First-principles data

## oxygen-deficient ferroelectric o-phase HfO₂ (Pca2_1), uncompensated, O-site vacancy fraction 3.12%, stress-free Hf₃₂O₆₂ supercell, uniform polarization switching with interchange of the polar and nonpolar layers
GGA-PBEsol results
remark: not checked against measurements
E_reversed − E_initial (dopants fixed in place): 13.2 meV per formula unit
P_s along c (ΔP/2): 55.3 μC/cm2